[vdW-DF2] SiMe3(NEt2) adsorbed on TiN(111), with a full layer of O in the places of the next N, coverage 1.08 per nm², intact (remark: an idealized termination; a bond of the surface opens): shortest bond length between an N atom of the adsorbate and an Ti atom of the surface = 2.21 Å
[r²SCAN] baddeleyite (ZrO₂), Os_{Zr} center, M_tot = 1 μ_B at q = -3, M_tot = 0 μ_B at q = -4, metastable state at q = -4 (remark: one charge is never the lowest (negative U); it has rearranged away from the named sites; one charge would lose its carrier to a band): generalised configuration coordinate offset ΔQ between the -3 and -4 charge states = 2.58 amu^½ Å, maximum ionic displacement between the -3 and -4 charge states = 0.17 Å
[rev-vdW-DF2//r2SCAN+rVV10] bare W(110), reaction Mo(NMe2)4 → Mo(NMe2)3* + NMe2* (Mo(NMe2)4 = tetrakis(dimethylamido)molybdenum) at a full inhibitor layer of aniline (bound by aniline → C6H6N* + ½ H2; 2.0 per nm²), less one molecule per cell,, 1.48 nm² cell (remark: not checked against measurements): apparent activation energy relative to the separated reactants = -2.36 eV, activation barrier from the adsorbed state = 0.07 eV, transition-state destabilization by the inhibitor (positive if raised), inhibited minus uninhibited surface at their respective best sites = 1.88 eV, ΔE_rxn (separated reactants → adsorbed products) = -3.00 eV
[optB88-vdW//PBE0-D3(BJ)] the gas-phase reaction AlH2Cl → AlHCl + H (remark: not checked against measurements): 298 K enthalpy of reaction = 340.0 kJ/mol
[r²SCAN] amorphous Ga-Zn oxide (Ga:Zn = 5:1), O atom (of a hydroxyl; neighbours Ga at 1.88 Å (which has 5 O), Zn at 2.20 Å (5 O); H at 0.964 Å; 0.96 Å from the defect) at interstitial H (charge -1; as a hydroxyl; nearest metals Ga at 2.6 Å, Zn at 2.7 Å, Ga at 3.1 Å, Ga at 3.2 Å and Ga at 3.3 Å) (remark: not checked against measurements; a learned potential made the glass; metals trap two of the electrons, and in HSE06 such forms are almost never as stable as charge +1; includes a lasting rearrangement of the glass; without the cell's charged background, about 0.2 eV higher per unit of positive charge; with the core hole its sign may differ): initial-state contribution to the O 1s binding energy shift from the average over O atoms in the defect-free film = -0.67 eV, defect-induced initial-state shift in the O 1s binding energy of the same atom = 0.24 eV
[HSE06] 4H-SiC, V_{Si}-O_{C} associate, charge-state-specific ground-state geometry (remark: not checked against measurements): ΔEf (q = 0) at a hydrostatic volume change ΔV/V0 = -1.5% = -23 meV, ΔEf (q = 0) at a hydrostatic volume change ΔV/V0 = +1.5% = 8 meV, strain-induced shift in formation energy under -2% in-plane biaxial strain on (001), charge state q = 0 = -36 meV, strain-induced shift in formation energy under +2% in-plane biaxial strain on (001), charge state q = 0 = -115 meV, E_form(ε = -1%) − E_form(ε = 0), uniaxial σ ∥ [100], q = 0, lowest-energy orientation = -57 meV, E_form(ε = +1%) − E_form(ε = 0), uniaxial σ ∥ [100], q = 0, lowest-energy orientation = -43 meV
[HSE06] β-Ga₂O₃, Li_{Ga} center, Ga site, CN = 4 (O), d_avg = 1.84 Å, M = 1 μB (q = -1), 0 μB (q = -2), metastable at q = -2: E(-/2-) - E_VBM = 1.79 eV, E_CBM - E(-/2-) = 2.42 eV
[DD-PBE0] O interstitial in amorphous Ga-Zn-O (Ga:Zn = 1:5), site relaxing to a peroxide at q = 0, d(O–Zn) = 2.03, 2.04 Å on the first O and 1.90, 2.16 Å on the second, EF = E_CBM, μ_O = ½E(O₂) (remark: a learned potential made the glass; not checked against measurements, and a related check on crystals missed; a single hole may be bound too weakly; one site in one model): formation energy in charge state -1 = -0.84 eV
[r2SCAN-D4//ωB97X-D3(BJ)] the gas-phase dissociative electron attachment e⁻ + IrCp(CO)(CNMe) → Ir(CO)(CNMe)⁻ + Cp, CNMe: methyl isocyanide (remark: not checked against measurements): thermodynamic threshold energy at 0 K = 2.06 eV
[PBEsol] rock-salt-structured MgO with Mg-site Sr substitution (1 in 16 f.u.), no external stress (remark: not checked against measurements): energy relative to 0.937 rock-salt MgO + 0.063 rock-salt SrO = 138.9 meV per formula unit
[HSE06] wurtzite GaN co-doped with Ca (4.17% of cation sites) and Si (4.17% of cation sites), zero pressure, one Ga₄₄Ca₂Si₂N₄₈ SQS (remark: not checked against measurements): static dielectric constant perpendicular to c at fixed strain = 9.44, static dielectric constant along c at fixed strain = 10.43
[ωB97M-V without VV10//ωB97X-D3(BJ)] gaseous ZrF4(py), name: tetrafluoro(pyridine)zirconium (remark: not checked against measurements): rotationally averaged electronic polarisability in the static limit = 14.7 Å^3
[rev-vdW-DF2 on r2SCAN+rVV10 geometries] single Hf atom on unsupported graphene with a six-carbon hole (one ring) functionalized with H, one per rim atom on all 6 rim atoms (remark: the same calculation in r2SCAN+rVV10 missed its lab check; a lower state that displaces an atom of the sheet isn't counted): E_ads at the most favorable site, referenced to the isolated atom, positive for binding = 2.19 eV, lowest-energy-site energy with respect to an adatom on the pristine monolayer = -0.57 eV
[binary-encounter-Bethe (BEB) theory on Hartree-Fock orbitals with an ωB97M-V threshold] gaseous CF2Cl, name: chlorodifluoromethyl radical (remark: not checked against measurements): total cross section for ionization by electron impact at 10 eV = 0.00489 Å², total cross section for ionization by electron impact at 12 eV = 0.110 Å², total cross section for ionization by electron impact at 15 eV = 0.397 Å², total cross section for ionization by electron impact at 20 eV = 1.30 Å², total cross section for ionization by electron impact at 30 eV = 3.18 Å², total cross section for ionization by electron impact at 50 eV = 5.21 Å²
[ωB97M-V//ωB97X-D3(BJ)] gaseous Rh(thd), name: (2,2,6,6-tetramethyl-3,5-heptanedionato)rhodium (remark: a ground state's spin is unsure; spin-contaminated): S–T gap E_triplet − E_singlet (without ZPVE) = 0.08 eV
[r2SCAN+rVV10//rev-vdW-DF2] reaction Ta((CH3)3CN)(NH2)* → Ta((CH3)3CNH)(NH)* on N-terminated ε-TaN(10-11) (remark: this method puts whole depositions too far uphill): ΔE of reaction with adsorbates at infinite separation = 0.21 eV
[r²SCAN] amorphous In-Ga-Zn oxide (In:Ga:Zn = 2:3:1), Ga atom (bonded to 4 O; 3.99 Å from the defect) at an O vacancy holding one H (charge +1; as H on metal; the missing O was bonded to 2 In, 1 Ga and 1 Zn; nearest metals Ga at 1.8 Å, In at 2.1 Å, Zn at 2.5 Å, In at 2.5 Å and In at 3.6 Å) (remark: not checked against measurements; a learned potential made the glass; without the cell's charged background, about 0.2 eV higher per unit of positive charge; with the core hole its sign may differ): initial-state contribution to the Ga 1s binding energy shift from the average over Ga atoms in the defect-free film = -0.27 eV, defect-induced initial-state shift in the Ga 1s binding energy of the same atom = 0.05 eV
[rev-vdW-DF2//r2SCAN+rVV10] α-cristobalite SiO2(101) with 4.9 single silanols per nm², etch step (*O)2SiF2 + NH3(g) → (*O)SiF2(NH2) + *OH (NH3 breaking the Si-O back bond; once the site has reacted with 1 HF), 1.63 nm² cell (remark: not checked against measurements): energy of adsorption before reaction (negative = favourable) = -0.69 eV, E(product) − E(separated reactants) = 0.25 eV, product energy relative to the separated reactants at the best site found = 0.08 eV
[r²SCAN] WNiP₂ [P6₃/mmc], r2SCAN-relaxed structure: average carrier speed at the Fermi level = 5.27 ×10⁵ m/s
[RPBE on r2SCAN geometries] Ti₂CN [I4₁/amd], Si_{N} center, ordered alloy (remark: not checked against measurements): E_sol(Si) vs. bulk Si and N₂ = 5.32 eV
[r²SCAN] amorphous In-Ga-Zn oxide (In:Ga:Zn = 3:1:1), O atom (neighbours In at 2.11 Å (which has 5 O), In at 2.14 Å (4 O), In at 2.18 Å (6 O); 3.23 Å from the defect) at an O vacancy (charge +1; the missing O was bonded to 4 In; nearest metals In at 1.9 Å, In at 2.1 Å, In at 2.3 Å, In at 2.8 Å and Zn at 3.8 Å) (remark: a learned potential made the glass; the structure isn't a minimum in HSE06; this form is never the stable one in HSE06): s-channel spin population in the atom's projector augmented-wave sphere = 0.006 electrons, α minus β p-electron population in the atom's PAW sphere = 0.081 electrons
[HSE06 on r2SCAN geometries] amorphous In-Ga-Zn-O (In:Ga:Zn = 1:1:2), O atom (bonded to 3 In and 1 Zn at 1.91 to 2.25 Å), pristine structure from quench run 5 (remark: such values missed their lab check; a learned potential made the glass): ¹⁷O quadrupole coupling constant (C_Q) = -0.86 MHz
[r²SCAN] interstitial H near the interface of amorphous SiO2 on amorphous InGaZnO4 (model 2), 0.9 Å into the amorphous SiO2 from interface 2, bonded to 1 O at charge +1, bonded to 1 Zn at charge -1 (remark: one site in one model; a metastable level in HSE06; the same calculation in HSE06 missed its lab check): thermodynamic charge-state transition energy (0/-1) measured from the valence band top of amorphous InGaZnO₄ = 0.79 eV
[r²SCAN] amorphous In-Ga-Zn oxide (In:Ga:Zn = 5:1:3), O atom (bonded to 3 In and 1 Zn; 3.36 Å from the defect) at an O vacancy (charge 0; the missing O was bonded to 2 In, 1 Ga and 1 Zn; nearest metals In at 1.6 Å, In at 2.0 Å, Zn at 2.5 Å, Ga at 2.8 Å and Zn at 3.6 Å) (remark: not checked against measurements; a learned potential made the glass; with the core hole its sign may differ): initial-state contribution to the O 1s binding energy shift from the average over O atoms in the defect-free film = -0.05 eV, defect-induced initial-state shift in the O 1s binding energy of the same atom = -0.13 eV
[PBEsol + SOC + Boltzmann transport] P-3m1 Pt2Al3(01-12) under a thin melt-quenched SiO2 layer, film areal density 40×10¹⁴ cm⁻², averaged over 2 structural models, A = 151 Å² (remark: the same calculation in r2SCAN missed its lab check on pure metals; a learned potential made the layer): 1 − p, with p the Fuchs specularity parameter (0 for specular reflection) = 0.881, direction-averaged (ρ − ρ_bulk)·d per surface of a thick film = 26.29 μΩ cm nm, Δρ·d per surface, thick-film limit, I ∥ [21̄1̄0] = 21.84 μΩ cm nm, Δρ·d per surface, thick-film limit, I ∥ [011̄1̄] = 30.72 μΩ cm nm
[r2SCAN+rVV10//rev-vdW-DF2] the reaction OSiO* → SiO* + O* on Rh(211) (remark: not checked against measurements; the slab's lower magnetic state isn't used): ΔE of reaction with adsorbates at infinite separation = 0.39 eV
[r2SCAN+rVV10] clean (110)-oriented RuAl surface, Hf atom (bonded to 4 I, and to 2 Ru and 2 Al of the surface) of intact adsorbed HfI4, coverage 1.00 × 10¹⁴ cm⁻² (remark: partly dissociated, with a bond stretched by over 18%): shortest Hf–I bond length = 2.96 Å, max. Hf-I bond distance = 3.28 Å, r(Hf_ads–Ru_surf) = 2.52 Å, r(Hf_ads–Al_surf) = 2.97 Å, vertical distance above the highest heavy atom of the adsorbate-free surface = 2.1 Å
[ωB97M-V/SMD//B3LYP-D4] aqueous-phase silicon–oxygen bond scission by H₃PO₄ in silicon oxynitride modeled as the Si(NH₂)(OH)₂-OSiH₃ cluster, 3 additional explicit water molecules, 1 M etchant, associative mechanism (remark: this method missed its lab check): Eel(reactant complex) − Eel(separated reactants) = -75.7 kJ/mol, electronic energy of adduct IM1 with respect to the separated reactants = -119.6 kJ/mol, electronic energy of the second transition state (hydrogen transfer) with respect to the isolated reactants = -56.9 kJ/mol, electronic energy of the adduct intermediate IM2 with respect to the separated reactants = -65.6 kJ/mol, electronic energy of the silicon–oxygen bond cleavage transition state (TS3) referenced to the infinitely separated reactants = -49.0 kJ/mol, electronic energy ΔE of the product complex referenced to the free reactants = -55.7 kJ/mol
[r2SCAN on HSE06 geometries] diamond cubic Si [Fd3̄m], Niᵢ-Al_{Si} associate, charge 0, spin 1/2, about Cs symmetry, nucleus: Si with 4 Si at 2.34 to 2.36 Å, 4.48 Å from the atom with the most spin, mean of 2 alike (remark: rough, as it's sensitive to the k-mesh; the isotropic part lacks core polarization): isotropic ²⁹Si hyperfine parameter A_iso = -5.53 MHz, anisotropic ²⁹Si hyperfine constant b (A∥ = a + 2b) = -2.43 MHz
[LDA] antipolar Pbca Hf₀.₅Zr₀.₅O₂ co-doped with 6.25% Y and 3.12% Ti on the cation sublattice and charge-compensated by 1.56% vacancies on the O sublattice, zero pressure, one Zr₁₅Hf₁₄Y₂TiO₆₃ SQS (remark: not checked against measurements): energy difference from the polar Pca2_1 phase, E − E(Pca2_1) = -7.9 meV per formula unit
[HSE06 ΔSCF on r2SCAN+rVV10 geometries] clean (111)-oriented Cu₂O surface, Cl atom (bonded to Cu of the surface) of reacted HCl (split into Cl (on Cu) and H (on O)), coverage 0.81 × 10¹⁴ cm⁻² (remark: its lab check passed, but had no case like this; another termination may be more stable; the surface is metastable, as it has a lower form; includes a rearrangement of the slab; other products may be lower): Cl 2p3/2 binding energy (referenced to the vacuum level of the adsorbate-free surface, calibrated to one measured line) = 202.99 eV
[r²SCAN] wurtzite BeO [P6₃mc], Hᵢ-V_{Be} associate, charge-state-specific ground-state geometry (remark: not checked against measurements): relaxation volume ΔV_rel of the 0 charge state = 2.2 Å^3, rate of change of formation energy with (001) in-plane biaxial tensile strain at charge 0 = -72 meV/%, rate of change of the formation energy with uniaxial-stress tensile strain along [100], q = 0, lowest value over orientations = -43 meV/%, maximum ∂E_form/∂ε over orientations, uniaxial tension along [100] with lateral relaxation, charge state 0 = -19 meV/%